{"compound": "RbBr₃", "space_group": "Pnnm, #58", "method": "r2SCAN", "mass density [g/cm^3]": 3.50, "energy relative to competing phases [meV atom⁻¹]": 11, "E_coh [eV atom⁻¹]": 2.24}
{"compound": "elpasolite Rb₂KCoF₆", "method": "r2SCAN", "mass density [g/cm^3]": 3.91, "energy relative to competing phases [meV atom⁻¹]": -27, "E_coh [eV atom⁻¹]": 4.01}
{"compound": "KSnAs", "space_group": "Pmn2₁, #31", "method": "r2SCAN", "mass density [g/cm^3]": 4.00, "E_coh [eV atom⁻¹]": 2.78}
{"compound": "Ba₂Sr₂Ti₃GeO₁₂", "space_group": "Pn-3m, #224", "method": "r2SCAN", "mass density [g/cm^3]": 5.87, "energy relative to competing phases [meV atom⁻¹]": 35, "E_coh [eV atom⁻¹]": 6.15}
{"compound": "KICl₄", "space_group": "I4/mcm, #140", "method": "r2SCAN+rVV10", "mass density [g/cm^3]": 2.78, "energy relative to competing phases [meV atom⁻¹]": -55, "E_coh [eV atom⁻¹]": 2.32}
{"compound": "Sr₂BeGa₂Si", "space_group": "P-6m2, #187", "method": "r2SCAN", "mass density [g/cm^3]": 4.10, "energy relative to competing phases [meV atom⁻¹]": 56, "E_coh [eV atom⁻¹]": 3.40, "N(EF) [per eV per atom]": 0.33}
{"compound": "Rh₂NbIn", "space_group": "Fm-3m, #225", "method": "r2SCAN", "mass density [g/cm^3]": 10.56, "energy relative to competing phases [meV atom⁻¹]": 80, "E_coh [eV atom⁻¹]": 5.37, "N(EF) [per eV per atom]": 0.92}
{"compound": "Pb2(BO3)F", "space_group": "R3", "method": "r2SCAN", "mass density [g/cm^3]": 7.53, "E_coh [eV atom⁻¹]": 5.03}